First-principles data

Formula	Symmetry	Method	Result
triclinic BSe3Sn	P1	r2SCAN+rVV10 shifted to the HSE06 gap	calculated optical absorption onset relative to E_g 0.41 eV; direct absorption onset at α = 10 μm⁻¹ 1.83 eV; photovoltaic efficiency limit of a 0.5 μm film from direct optical transitions 20.3 %
RbY2AgS4	Cmcm	r2SCAN+rVV10 shifted to the HSE06 gap	calculated optical absorption onset relative to E_g 0.37 eV; direct absorption onset at α = 10 μm⁻¹ 3.93 eV; linear absorption coefficient (direct transitions, 589 nm) 0.00 per μm; photovoltaic efficiency limit of a 0.5 μm film from direct optical transitions 7.4 %
Cu4PtO5	P2/m	r2SCAN shifted to the HSE06 gap	calculated optical absorption onset relative to E_g 0.11 eV; direct absorption onset at α = 10 μm⁻¹ 2.41 eV; linear absorption coefficient (direct transitions, 589 nm) 0.00 per μm; photovoltaic efficiency limit of a 0.5 μm film from direct optical transitions 18.1 %
monoclinic C20H18Cr	P2_1/c	r2SCAN+rVV10 shifted to the HSE06 gap	calculated optical absorption onset relative to E_g 0.02 eV; direct absorption onset at α = 10 μm⁻¹ 2.95 eV; linear absorption coefficient (direct transitions, 589 nm) 0.00 per μm; photovoltaic efficiency limit of a 0.5 μm film from direct optical transitions 6.1 %